{"formula": "Sc3Se", "sg": "Cmcm", "xc": "r2SCAN+rVV10", "remark": "the magnetic order is undecided", "maximum local moment m_max [μB]": 0.19, "magnetisation μ0M [T]": 0.00, "absolute value of the spin polarization at EF [%]": 0.00, "energy gain of the FM state over the most stable alternative spin configuration [meV per magnetic atom]": -1}
{"formula": "trigonal PtAs", "sg": "P-3m1", "xc": "PBEsol", "bulk modulus B0 [GPa]": 134}
{"formula": "trigonal Co2ZnGe2", "sg": "P-3m1", "xc": "r2SCAN", "atomic volume [Å³/atom]": 13.2}
{"formula": "orthorhombic MgAlON", "sg": "Pca21", "xc": "HSE06", "net magnetization [Bohr magnetons per atom]": 0.00}
{"formula": "hexagonal Ba3(BO3)(PO4)", "sg": "P63mc", "xc": "r2SCAN", "formation enthalpy [eV/atom]": -3.07}
{"formula": "Al3BC", "sg": "P63cm", "xc": "r2SCAN", "formation enthalpy [eV/atom]": -0.21}
{"formula": "Ge", "sg": "Fm-3m", "case": "(111) surface", "xc": "r2SCAN", "vacuum work function [eV]": 4.10, "measured": "Ge (Fd-3m): work function 4.8 eV (single crystal, (111) face, photoelectric)"}
{"formula": "monoclinic Tl2Pt5S6", "sg": "P21/c", "case": "V(S)^0", "xc": "r2SCAN", "net magnetic moment of the vacancy supercell relative to the pristine supercell [μB]": 0.00}